Simulation summary

crystal & space group & theory & remark & result \\
\hline
Li$_5$AlSi$_2$O$_8$ & C2, no. 5 & hybrid DFT (HSE06) & - & theoretical E$_g$ (direct) 6.63 eV; theoretical band gap including spin-orbit coupling 6.59 eV \\
Ti$_3$O$_3$N$_2$ & Cmcm, no. 63 & hybrid DFT (HSE06) & - & theoretical E$_g$ (direct) 2.85 eV; theoretical band gap including spin-orbit coupling 2.73 eV \\
Cs2Np2O7 & C2/m & hybrid DFT (HSE06) & - & theoretical E$_g$ (direct) 3.16 eV \\
Li$_4$SrSb$_2$ & R-3m, no. 166 & hybrid DFT (HSE06) & - & theoretical E$_g$ (direct) 2.07 eV; theoretical band gap including spin-orbit coupling 0.96 eV; theoretical minimum vertical band gap in the presence of SOC 1.85 eV \\
NiAl2S4 & R-3m & hybrid DFT (HSE06) & - & theoretical E$_g$ (direct) 2.17 eV \\
Fr2SbCl5 & I4mm & hybrid DFT (HSE06) & - & theoretical E$_g$ (direct) 4.35 eV; theoretical band gap including spin-orbit coupling 3.92 eV; theoretical minimum vertical band gap in the presence of SOC 4.30 eV \\
Ni$_3$Sb$_4$O$_6$F$_6$ & I-43m, no. 217 & hybrid DFT (HSE06) & - & theoretical E$_g$ (direct) 4.46 eV; theoretical band gap including spin-orbit coupling 4.27 eV \\
KNaSmNbO5 & P4/nmm & hybrid DFT (HSE06) & 4f levels left out & theoretical E$_g$ (direct) 4.96 eV \\
Sr$_2$YWO$_6$ & P2$_1$/c, no. 14 & r2SCAN+U & - & theoretical E$_g$ (direct) 1.29 eV; theoretical band gap including spin-orbit coupling 1.19 eV \\
K2CuNbS4 & Fddd & hybrid DFT (HSE06) & - & theoretical E$_g$ (direct) 3.20 eV; theoretical band gap including spin-orbit coupling 2.98 eV \\
C$_{10}$H$_{11}$FeN$_4$O$_3$S & P-1, no. 2 & hybrid DFT (HSE06) & - & theoretical E$_g$ (direct) 3.39 eV \\
Fr$_2$PCl$_5$ & I4mm, no. 107 & hybrid DFT (HSE06) & - & theoretical E$_g$ (direct) 4.11 eV; theoretical band gap including spin-orbit coupling 3.94 eV; theoretical minimum vertical band gap in the presence of SOC 4.11 eV \\
Cu$_2$CoGeSe$_4$ & I-4, no. 82 & hybrid DFT (HSE06) & - & theoretical E$_g$ (direct) 1.46 eV \\
Li3Mg2MoO6 & C2/m & hybrid DFT (HSE06) & - & theoretical E$_g$ (direct) 2.03 eV \\
Rb$_2$Fe(SO$_4$)$_2$·6H$_2$O Tutton salt & - & r2SCAN+U & - & theoretical E$_g$ (direct) 3.67 eV \\
HfTi$_2$Pd$_4$Sb$_4$ & I-42m, no. 121 & hybrid DFT (HSE06) & - & theoretical E$_g$ (direct) 1.42 eV; theoretical band gap including spin-orbit coupling 0.93 eV; theoretical minimum vertical band gap in the presence of SOC 1.36 eV \\